When In on Si's site next to a vacancy of Si in diamond cubic Si (space group Fd-3m) (charge 0, spin 1/2, about C2h symmetry, nucleus: Si with 4 Si at 2.36 to 2.38 Å, 3.93 Å from the atom with the most spin, mean of 2 alike) is calculated with HSE06 (remark: sensitive to the k-mesh), the Voronoi atomic spin population ρ is 0.014 electrons, the s-projected spin magnetization within the atom's PAW sphere is 0.001 electrons and the atomic p spin population ρ$_{p}$ (PAW sphere) is 0.006 electrons.
When interstitial Fe (Fe$_{\mathrm{i}}$) in 4H-carborundum (4H polytype, charge +1, spin 3/2, about C3v symmetry, nucleus: Si with 4 C at 1.86 to 1.88 Å, 3.93 Å from the atom with the most spin, mean of 3 alike) is calculated with HSE06, the Voronoi atomic spin population ρ is 0.014 electrons, the s-projected spin magnetization within the atom's PAW sphere is 0.004 electrons, the atomic p spin population ρ$_{p}$ (PAW sphere) is 0.008 electrons and the N$_{d}$↑ − N$_{d}$↓ in the atom's PAW sphere is 0.001 electrons.
When a Sn-on-Hf substitution next to a missing O atom (SnHf–VO) in m-hafnium(IV) oxide (charge +1, spin 1/2, on the O site with 3 Hf at a mean 2.08 Å, about C1 symmetry, nucleus: Sn with 6 O at 2.07 to 2.33 Å, part of the defect and with the most spin) is calculated with DD-PBE0 on HSE06 geometries (remark: this charge is never the stable one), the Voronoi atomic spin population ρ is 0.403 electrons.
When interstitial Pt (Pt$_{\mathrm{i}}$) in quartz (silicon(IV) oxide) (space group P3$_{2}$21) (charge +1, spin 1/2, about C2 symmetry, nucleus: Si with 4 O at 1.59 to 1.67 Å, 2.78 Å from the atom with the most spin, mean of 2 alike) is calculated with DD-PBE0 on HSE06 geometries, the Voronoi atomic spin population ρ is -0.001 electrons.